Computed values

Calculations on LaP3Sc2 (space group P-3m1, No. 164) with r2SCAN yield an average La Bader charge of 1.64 e, an average Sc Bader charge of 1.73 e and an average P Bader charge of -1.70 e.
With r2SCAN, we obtain for Ba2O6YZr (space group Fm-3m, No. 225) an average Ba Bader charge of 1.59 e, an average Y Bader charge of 2.20 e, an average Zr Bader charge of 2.64 e and an average O Bader charge of -1.34 e.
With r²SCAN+rVV10, we obtain for BiCl6Fr2Rb (space group P2_1/c, No. 14) an average Fr Bader charge of 0.89 e, an average Rb Bader charge of 0.86 e, an average Bi Bader charge of 1.77 e and an average Cl Bader charge of -0.73 e.
With r2SCAN, we obtain for CaAg2(SeO3)2 (space group C2/m) an average Ag Bader charge of 0.69 e, an average Ca Bader charge of 1.66 e, an average Se Bader charge of 1.96 e and an average O Bader charge of -1.16 e.
Calculations on CrSb2 (space group C2/c) with r2SCAN yield an average Cr Bader charge of 0.74 e and an average Sb Bader charge of -0.37 e.
With r2SCAN, we obtain for AgIn8Sr2 (space group P4/mmm, No. 123) an average Sr Bader charge of 1.25 e, an average Ag Bader charge of -0.57 e and an average In Bader charge of -0.24 e.
Calculations on Ba2In3Mg5 (space group Ibam, No. 72) with r2SCAN yield an average Ba Bader charge of 1.19 e, an average Mg Bader charge of 0.89 e and an average In Bader charge of -2.28 e.
Calculations on GaMg2Pd2Sc (space group Pmc2_1, No. 26) with r2SCAN yield an average Sc Bader charge of 1.61 e, an average Mg Bader charge of 1.50 e, an average Pd Bader charge of -2.23 e and an average Ga Bader charge of -0.15 e.
With r2SCAN, we obtain for Fe3CuAl4 (space group P4/mmm) an average Fe Bader charge of -1.70 e, an average Cu Bader charge of -1.30 e and an average Al Bader charge of 1.60 e.
Calculations on HfScW4 (space group F-43m, No. 216) with r2SCAN yield an average Sc Bader charge of 1.58 e, an average Hf Bader charge of 1.46 e and an average W Bader charge of -0.76 e.
With r²SCAN+rVV10, we obtain for simple cubic bismuth (space group Pm-3m, No. 221) an average Bi Bader charge of 0.00 e.
Calculations on Rb3Sb3Se8U (space group R-3m, No. 166) with r²SCAN+rVV10 yield an average Rb Bader charge of 0.80 e, an average U Bader charge of 1.96 e, an average Sb Bader charge of 1.09 e and an average Se Bader charge of -0.95 e.
Calculations on NbCrMnAl (space group F-43m) with r2SCAN yield an average Nb Bader charge of 0.45 e, an average Cr Bader charge of -0.27 e, an average Mn Bader charge of -0.95 e and an average Al Bader charge of 0.77 e.
Calculations on CuLi3S2 (space group Ibam, No. 72) with r2SCAN yield an average Li Bader charge of 0.88 e, an average Cu Bader charge of 0.32 e and an average S Bader charge of -1.49 e.
With r2SCAN, we obtain for GeRu4Ti3 (space group Pmmm, No. 47) an average Ti Bader charge of 1.47 e, an average Ru Bader charge of -1.13 e and an average Ge Bader charge of 0.10 e.
Calculations on MgSc6Zn5 (space group Immm, No. 71) with r2SCAN yield an average Sc Bader charge of 1.38 e, an average Mg Bader charge of 1.00 e and an average Zn Bader charge of -1.86 e.